SCAN+rVV10 run on Ni₅AgIn₉ (space group #157) (remark: doubtful: it includes the strain energy of another functional's geometry) finished: ΔH_f = -0.2 eV per atom